## tetragonal NaPaO$_3$ in P4/nmm, #129
r2SCAN+rVV10 results
computed band gap: 2.54 eV

## monoclinic La$_{17}$ScRuZn$_{17}$Si$_{18}$ in Cm, #8
DFT-r2SCAN results
remark: the magnetic order is undecided
magnetic moment: 0.04 μB per atom